First-principles data

[r²SCAN+rVV10] P63/mmc NbSe2(0001) on Pnma SrZnO2(001) (remark: this method failed a lab check: work of separation): work of separation = 0.610 J/m2
[r²SCAN+rVV10] orthorhombic Sb2S3 (100) deposited on orthorhombic GeSe (001): work of separation = 0.425 J/m2, shortest distance across the interface = 3.44 Å, interface dipole Δ = 0.170 eV
[r²SCAN+rVV10] trigonal CaMg2Sb2 (0001) deposited on hexagonal MoS2 (0001): work of separation = 0.426 J/m2, shortest distance across the interface = 2.76 Å, interface dipole Δ = -0.456 eV
[r²SCAN+rVV10 with HSE06 band edges] cubic CoSi2 (110) contact to tetragonal CaGeN2 (110) (remark: this method failed a lab check: a barrier's change between two metals on one substrate): Schottky barrier Φ_n = 2.11 eV, Schottky barrier Φ_p = 1.90 eV
[HSE06+SOC] InGaAs (In content 50%)/InGaAs (In content 31.25%) interface, (001) orientation, at the in-plane lattice constant of In0.375Al0.625As: valence band offset ΔE_v (positive if lower in In0.3125Ga0.6875As) = 0.00230 eV, theoretical bandgap of In0.5Ga0.5As = 0.703 eV, theoretical bandgap of In0.3125Ga0.6875As = 0.719 eV
[r²SCAN+rVV10] P-3m1 Ag2BaS2(0001) on Fm-3m SrSe(100): work of separation = 0.702 J/m2, shortest distance across the interface = 2.69 Å, interface dipole Δ = 0.756 eV
[r²SCAN+rVV10] hexagonal Tm (0001) deposited on tetragonal ZnF2 (100) (remark: this method failed a lab check: work of separation): work of separation = 3.86 J/m2
[r²SCAN+rVV10] monolayer HfSe2 on Cu(111): ideal work of separation (unrelaxed) = 0.899 J/m2, equilibrium interlayer distance d_eq = 2.42 Å, work function Φ of the contact = 4.95 eV, vacuum-level shift ΔE_vac upon sheet adsorption = -0.182 eV
[r²SCAN+rVV10 with HSE06 band edges] C2/c CaAl4O7(110) on P-1 HfZrO4(110) [baddeleyite (110)]: valence band offset ΔE_v (positive if lower in HfZrO4) = -0.0634 eV, conduction band offset ΔE_c (positive if lower in HfZrO4) = 0.448 eV
[r²SCAN+rVV10 with HSE06 band edges] SrFI/phosphorene vdW heterojunction: conduction band offset ΔE_c (positive if lower in phosphorene) = 2.03 eV
[r²SCAN+rVV10] hexagonal ZrTe (10-11) deposited on InSe (0001) [P63/mmc]: shortest distance across the interface = 2.66 Å, interface dipole Δ = -2.06 eV
[DFT-HSE06] ordered MgGeAs0.5P1.5 (C2, no. 5): theoretical smallest direct gap = 2.03 eV, theoretical electronic band gap E_g with SOC included = 2.01 eV
[r²SCAN+rVV10 with HSE06 band edges] hexagonal YSi2 (10-11) contact to tetragonal Si3Ge (112) [diamond structure (110)] (remark: this method failed a lab check: a barrier's change between two metals on one substrate): Schottky barrier Φ_n = 0.537 eV, Schottky barrier Φ_p = 0.288 eV
[r²SCAN+rVV10] tetragonal InGaSb2 (100) [zincblende (110)] deposited on hexagonal MoSe2 (0001): work of separation = 0.242 J/m2, shortest distance across the interface = 3.39 Å, interface dipole Δ = -0.104 eV
[r²SCAN+rVV10 with HSE06 band edges] YOI/ZrSeS vdW heterojunction: conduction band offset ΔE_c (positive if lower in ZrSeS) = 2.47 eV
[r²SCAN+rVV10] cubic KF (100) deposited on rhombohedral RbSmSe2 (10-14): work of separation = 0.376 J/m2, shortest distance across the interface = 2.30 Å, interface dipole Δ = -1.88 eV
[r²SCAN+rVV10] 4H SiC(11-20) on I41/amd ScPO4(110): work of separation = 1.55 J/m2, shortest distance across the interface = 1.53 Å, interface dipole Δ = 0.564 eV
[r²SCAN+rVV10 with HSE06 band edges] F-43m GaAs(110) on Pnnm FeAs2(010): valence band offset ΔE_v (positive if lower in FeAs2) = 0.233 eV, conduction band offset ΔE_c (positive if lower in FeAs2) = 0.215 eV
[r²SCAN+rVV10] tetragonal CuAlTe2 (110) deposited on cubic Ca3BiN (110): work of separation = 0.687 J/m2, shortest distance across the interface = 2.85 Å, interface dipole Δ = 2.11 eV
[DFT-r2SCAN] Sm/Ga2AsSb (001) Schottky contact: interfacial energy = -3.10 J/m2
[r²SCAN+rVV10 with HSE06 band edges] Pm-3n W(110) on P42/nmc HfO2(100), fit 3 (remark: this method failed a lab check: a barrier's change between two metals on one substrate): Schottky barrier Φ_n = 2.41 eV, Schottky barrier Φ_p = 3.90 eV
[r²SCAN+rVV10 with HSE06 band edges] Fm-3m Al(110) on F-43m BeTe(110) (remark: this method failed a lab check: a barrier's change between two metals on one substrate): Schottky barrier Φ_n = 1.45 eV, Schottky barrier Φ_p = 0.930 eV
[r²SCAN+rVV10 with HSE06 band edges] rhombohedral InSe (0001)/rhombohedral Bi2Se3 (0001) heterojunction: valence band offset ΔE_v (positive if lower in Bi2Se3) = 0.134 eV, conduction band offset ΔE_c (positive if lower in Bi2Se3) = 1.04 eV
[r²SCAN+rVV10] cubic PbSe (100) deposited on rhombohedral SrZrN2 (10-14): work of separation = 0.777 J/m2, shortest distance across the interface = 2.38 Å, interface dipole Δ = 1.29 eV